Calculated properties

* Sc solute at the (10-11)[1-210] symmetrical tilt grain boundary in hcp Ru, areal solute density 1/0.66 nm⁻²: RPBE (remark: only its sign in r2SCAN was checked against measurements) change in ideal work of separation per segregant atom, Rice-Wang thermodynamic model, segregant remaining at its as-fractured site (negative if embrittling) -0.80 eV
* fcc Ir(111) / 1 atomic plane of rock-salt TiN(001) / fcc Ir(111) junction, stack listed bottom to top, 16:11:16 surface unit cells, maximum strain 2.4%, twist between close-packed rows of successive crystals 4° then 4°, leads aligned: r2SCAN (remark: an idealized interface) electrons lost per unit area by the lower Ir (Bader analysis, negative if gained) -2.0 e/nm², Bader charge per area on the TiN (positive = electron deficit) 4.3 e/nm², σ_Bader(Ir, top) -2.3 e/nm²
* scission of CH3CHCH2* into CH3CHCH* and H* on the (100) face of the δ phase of Ni2Si terminated by Ni (axes b < a < c): optB88-vdW//rev-vdW-DF2 (remark: not checked against measurements) surface reaction energy ΔE, each adsorbate in its own cell 0.54 eV
* Ta solute at the Σ9 (221)[1-10] STGB in fcc Cu, solute in place of Cu, solute density per area 5.21 nm⁻²: PBEsol + Landauer transport (remark: the same calculation in r2SCAN missed its lab check on pure metals' clean boundaries; the solute changed the boundary's structure; may not be converged) segregation-induced change in GB specific resistance 0.473 fΩ m², RA 0.719 fΩ m², 1 − T̄ (T̄ = mean electron transmission probability) 45.1 %, Landauer–Büttiker conductance per unit area 0.6267 ×10¹⁵ S/m²
* amorphous In-Ga-Zn oxide (In:Ga:Zn = 5:1:6), O atom (neighbours In at 2.09 Å (which has 4 O), In at 2.31 Å (4 O), In at 2.31 Å (6 O), In at 2.43 Å (6 O); 2.53 Å from the defect) at an O vacancy holding one H (charge +1; as H on metal; the missing O was bonded to 2 In and 2 Zn; nearest metals Zn at 1.9 Å, In at 2.0 Å, In at 2.2 Å, Zn at 2.4 Å and Zn at 3.0 Å): r2SCAN ΔSCF (remark: not checked against measurements; a learned potential made the glass; without the cell's charged background, about 0.2 eV higher per unit of positive charge) ΔE_B(O 1s) with respect to the pristine-film O average 0.13 eV
* a-SiO2 surface at a coverage of 4.1 OH/nm², loss peak (mostly the O-H stretch of OH bonded to Si) in the infrared difference spectrum (after less before, reacting groups only, field normal to the surface, 20 cm-1 line width) of the step O-H* + SiH3(NiPr2) → O-SiH3* + HNiPr2, 1.5 nm² supercell: r2SCAN+rVV10 (remark: not checked against measurements; one small patch, and a learned potential made the glass; the product may have lower forms) IR intensity loss per cell (equivalent single line of the same peak height) 110 km/mol
* amorphous TiO2 with 4.1×10¹⁴ OH/cm², reaction O-H* + Ru(tmm)(CO)3 → O-Ru(CO)3(tmm·H)* (Ru(tmm)(CO)3 = tricarbonyl(trimethylenemethane)ruthenium) at a full inhibitor layer of (dimethylamino)trimethylsilane (bound by SiMe3(NMe2) + H* → SiC3H9* + C2H7N; 3.4 per nm²), less one molecule per cell,, at a gas pressure of 10 Pa, in a 1.46 nm² simulation cell: transition-state theory on r2SCAN+rVV10 (remark: not checked against measurements; one patch of a glass that a learned potential made; with estimated vibrations) activation energy for reaction out of the adsorbed state from the Arrhenius equation at 250 °C 0.59 eV, log10 of the frequency factor for reaction of the adsorbed molecule in s⁻¹ at 250 °C 11.3, log10 of the rate constant from the adsorbed state in s⁻¹ at 250 °C 5.7, log10 of the reverse rate constant in s⁻¹ at 250 °C 3.7, lg(r_f / s⁻¹) per site, reverse reaction excluded, T = 250 °C -3.0
* Si3Ge (P-4m2) with Te on 4.17% of the Si sites (1.5×10²¹ cm⁻³), ordered alloy, periodic array of neutral dopants, site beside 2 Si and 2 Ge, at the undoped r2SCAN lattice, site symmetry mm2, no spin-orbit coupling: HSE06 on r2SCAN geometries (remark: this method missed its lab check; another form is close in energy, and other methods may prefer it) c-axis optical effective mass of the undoped host at the same electron density in the rigid-band approximation 0.479 m0, in-plane (⊥ c) electron optical mass for the rigid-band host at equal carrier concentration 0.414 m0
* amorphous Al2O3 with 7.2 OH per nm², reaction Mo(CO)6 → Mo(CO)5* + CO at a full inhibitor layer of aniline (bound by aniline + OH* → C6H6N* + H2O; 4.5 per nm²), 1.11 nm² cell, gas at 10 Pa: transition-state theory on r2SCAN+rVV10 (remark: not checked against measurements; from a constrained structure, not a true saddle; one patch of a glass that a learned potential made; the slab has a lower form; with estimated vibrations) log10 of the frequency factor for reaction of the adsorbed molecule in s⁻¹ at 250 °C 12.3, log10 of the rate constant from the adsorbed state in s⁻¹ at 250 °C -60.8
* rhombohedral Bi2Te3 [R-3m, rhombohedral], substitutional Cu impurity at the Bi site, under the most favourable growth conditions for the dopant, Δμ_Cu = -0.14 eV and Δμ_Bi = -0.67 eV relative to the elemental phases: r2SCAN+rVV10 with HSE06 band edges (remark: not checked against measurements) formation energy at the VBM for charge state -2 1.41 eV, formation energy at the VBM for charge state -4 3.92 eV, defect formation energy with E_F halfway between the VBM and CBM 0.57 eV
* unsupported slab model of β-Ga2O3(-201) built from 6 cation layers of the C2/m crystal, indexed on a 12.2 × 3.0 × 5.8 Å cell, 2×1 cell, with 1 × (3 O replaced by 2 N) on each face per 45 Å² cell: r2SCAN+rVV10 (remark: not checked against measurements; the k-mesh can miss a band edge) EA (bulk band edge, mean of both faces) 4.60 eV
* amorphous In-Ga-Zn oxide (In:Ga:Zn = 2:1:1), O atom (bonded to 1 In and 2 Ga at 1.82 to 2.11 Å), defect-free, quenched sample 3: HSE06 on r2SCAN geometries (remark: such values missed their lab check; a learned potential made the glass) nuclear quadrupole coupling constant C_Q of ¹⁷O 3.59 MHz
* bare AlN(10-10), gain peak (mostly the antisymmetric C-H stretch of CH3 bonded to N; the higher in wavenumber of 2 such) in the infrared difference spectrum (after less before, reacting groups only, field normal to the surface, 20 cm-1 line width) of the step SiMe3(NMe2) → SiMe3* + NMe2*, 0.9 nm² supercell: r2SCAN+rVV10 (remark: the product may have lower forms) ν̃_harm 2978 cm^-1
* gaseous PbH, name: lead monohydride: ωB97M-V//ωB97X-D3(BJ) Pb 6p AO contribution to the excess-electron MO (optimized anion) 100 %, √⟨r²⟩ of the excess-electron orbital at the anion's equilibrium structure 2.2 angstrom
* beta-Si3N4 [P63/m], Rh on Si's site, net spin 1 μB at charge -4 and 0 μB at charge -5: DD-r2SCAN (remark: an unsure charge correction) mass-weighted structural difference ΔQ = (Σ m_i ΔR_i²)^½ between charge states -4 and -5 2.24 amu^½ Å, maximum displacement of any atom between the q = -4 and q = -5 geometries 0.19 angstrom
* SiCl2 on the Mo/Si-terminated (110) surface of tetragonal MoSi2: r2SCAN+rVV10//rev-vdW-DF2 (remark: the same calculation in rev-vdW-DF2 missed its lab check) E_ads (negative if bound) -2.66 eV, formation energy w.r.t. HCl(g) + SiH4(g) + H2(g) -2.58 eV
* gas-phase reaction SiBrI3 → SiBrI2 + I: rev-vdW-DF2//PBE0-D3(BJ) molar reaction enthalpy at 298 K 255.1 kJ mol⁻¹
* wurtzite Al0.75Sc0.25N with 4.17% Hf on the cation sublattice and 4.17% C on the anion sublattice, σ = 0, single SQS configuration, Al34Sc12Hf2C2N46: r2SCAN stiffened longitudinal acoustic velocity along c 8.62 km/s
* 4H-SiC [P6_3mc, hexagonal], Si interstitial, 4H polytype, charge 0, on the Si site with 4 C at 1.89 to 1.90 Å, atom: Si with 4 C at 1.88 to 1.95 Å and 1 Si at 2.40 Å, bonded to the defect's own Si: r2SCAN ΔSCF (remark: such values missed their lab check; the frozen core may make Si's shifts 10 to 20% too large) ΔE_B(Si 2p) relative to the same site in the perfect lattice 0.08 eV, Si 2p XPS chemical shift vs. the mean of all silicon sites in the defect-free crystal 0.06 eV, initial-state contribution to the Si 2p core-level shift relative to the same site in the perfect crystal 0.23 eV, final-state term of the Si 2p CLS (referenced to the equivalent site in the defect-free bulk) -0.15 eV
* an O vacancy near the interface of SiO2 on the polar faces of 4H-SiC, 2.6 Å into the amorphous SiO2 from interface 1, the Si face, (0001), of 4H-SiC against SiO2, at a site bonded to 2 Si: HISS (remark: one site in one model; not converged with the cell's size; the same calculation in HSE06 missed its lab check) (+2/0) charge transition level above the VBM of 4H-SiC 0.97 eV
* V_Ru on RuAl(210) (CsCl prototype, Al termination), unreconstructed, termination with the lowest surface energy: PBEsol (remark: the same calculation in r2SCAN missed its lab check on pure metals' adatoms; uses lower magnetic states in which it wasn't relaxed) diffusion barrier E_m along [001] 1.75 eV, E_a of diffusion ∥ [001], formation energy included, stoichiometric crystal at 300 °C 2.25 eV
* gas-phase negative ion formation via e⁻ + SnH2(SiH3) → SnH(SiH3) + H⁻: PBE0-D3(BJ)//ωB97X-D3(BJ) (remark: not checked against measurements) thermochemical onset at 0 K 1.54 eV
* F in place of O at the 180° domain wall on (100) in polar orthorhombic (Pca21) Hf0.5Zr0.5O2, with the tetragonal pattern reversed and the polar layers in register, cations ordered in planes that alternate along c, charge +1, defect at (0.25, 0.75, 0.25) of the non-polar parent's cell, 3-fold O site, one defect per 51 Å² of wall, wall moving with oxygen crossing the cation plane: PBEsol on r2SCAN+rVV10 geometries (remark: not checked against measurements) intrinsic domain-wall motion barrier (no defect) for the same wall area 0.116 eV
* Mg-doped polar orthorhombic ZrO2 (Pca2₁) with Mg on 3.12% of cation sites and charge-compensating vacancies on 1.56% of O sites, Zr31MgO63 SQS (one configuration), (111) film strained biaxially by 0%, collective polarization reversal, anions crossing the cation planes, Pbcm-mediated: r2SCAN (remark: the same calculation in r2SCAN+rVV10 missed its lab check; real films switch at far lower fields) E_c (intrinsic, max. path slope, forward) 14.8 MV/cm, ideal coercive field from the steepest point of the switching energy profile, backward 14.3 MV/cm